First-principles data

| Crystal | Space group | Theory | Remark | Result | observed |
|---|---|---|---|---|---|
| MgHfO$_{3}$ | R-3 | DFT (PBEsol) | doubtful | hole effective mass (harmonic mean over directions) 2.106 m₀ | - |
| monoclinic ZrO$_{2}$ | - | r2SCAN meta-GGA | - | polycrystalline transverse sound velocity 3.996 km/s; Debye temperature from elastic wave velocities 582.6 K | ZrO2 (phase not stated): transverse speed of sound = 3660 m/s (ceramic, sample density 5.70 g/cm3) |